Calculated properties

Compound	Space group	Case	Theory	Lattice constant a [Å]	b [Å]	Unit-cell edge length c [Å]	Density [g/cm³]	Average nearest-neighbour interatomic distance [Å]	d_min(Ta–first shell) [Å]
TaNb3AsBi3	Pmm2	-2.4% uniaxial strain along [010]	r2SCAN meta-GGA	3.728	3.635	12.74	11.18	2.776	2.844